[r²SCAN+rVV10] cubic Sn1 Ti3 (space group Pm-3m, #221), Sn-site Zr (Zr_Sn), substitution level 1/8: substitutional energy = 1.7 eV
[BEEF-vdW] EuCuOSe (space group P4/nmm), (100) surface, 3.9 Å film: DOS near E_F (about ±0.2 eV) = 1.266 states/eV per atom, spin polarization ratio near the Fermi energy = 88.04 %, maximum local spin moment = 6.258 μB
[r²SCANh] orthorhombic K2 Li2 Se4 Ti1 (space group C222, #21): computed VBM–CBM gap = 2.8 eV
[r²SCAN+rVV10] cubic Hf1 O3 Ra1 (space group Pm-3m, #221), Ra-site K (K_Ra), substitution level 1/8 (remark: doubtful: it includes the strain energy of another functional's geometry): substitutional energy = 4.4 eV
[r2SCAN] tetragonal Bi1 Mn1 Pd5 (space group P4/mmm, #123), neutral Mn antisite on the Bi site (Mn_Bi), supercell size: 28 atoms: DOS near E_F (about ±0.4 eV) = 0.517 states/eV per atom, spin polarization ratio near the Fermi energy = 3.34 %, total spin moment per cell = 23.19 μB, maximum local spin moment = 4.410 μB
[PBEsol] trigonal Ba3 Bi2 Na3 P1 (space group P31m, #157), neutral Na antisite on the Ba site (Na_Ba), 27-atom supercell, referenced to the pure elements: ΔE_f = 1.7 eV
[PET-OMat-S (machine-learned potential)] monoclinic Ce1 P2 Rh2 Y1 (space group Pc, #7): E_f = -1.3 eV per atom
[r2SCAN] monoclinic O1 Sr1 Y1 (space group C2/m, #12): separation of the closest pair of atoms = 2.218 angstrom
[PBEsol] rhombohedral Bi1 La6 O12 (space group R-3, #148), O-site Cl (Cl_O) (next to 1 Bi), substitution level 1/24: cell length a = 10.43 angstrom, c-axis length = 10.03 angstrom, ⟨d_NN⟩ at the dopant site = 2.595 angstrom, per-atom volume change ΔV/V_0 = 2.379 %
[PBEsol] cubic perovskite SrTiO3, Ti-site Ir (Ir_Ti), substitution level 1/8: total spin moment per cell = 1 μB, maximum local spin moment = 0.479 μB
[HISS] PtZnIn, (110) film, about 11 Å thick: work function Φ = 4.4 eV
[TM] Y2VPO8 (space group I-4m2), Ge substituting for P, 1 in 4 (remark: doubtful: it includes the strain energy of another functional's geometry): substitutional energy = 5.0 eV